PET-MAD-S 1.6 (machine-learned potential) gives a two-dimensional (2D) nanosheet of TaS2 (remark: doubtful: it includes the strain energy of another functional's geometry) a formation enthalpy of -1.2 eV atom⁻¹.